Simulation summary

Boron on the silicon site next to nitrogen on the oxygen site in α-quartz SiO2 (charge +1, spin 1/2, about C1 symmetry, nucleus: O with 2 Si at 1.60 to 1.64 Å, 2.88 Å from the atom with the most spin) was studied in r2SCAN on HSE06 geometries (remark: in a test radical the isotropic part was over 25% off the all-electron value), where its ¹⁷O hyperfine coupling (Axx + Ayy + Azz)/3 equals -3.19 MHz and its anisotropic part b of the ¹⁷O hyperfine interaction (A∥ = a_iso + 2b) equals -1.59 MHz.

Within r2SCAN+rVV10, interstitial tantalum in As2Se3 in C2/m, monoclinic (remark: the guest may have taken a host atom's site) is found to have a tantalum Bader net charge at a total defect charge of +3 of 1.85 e.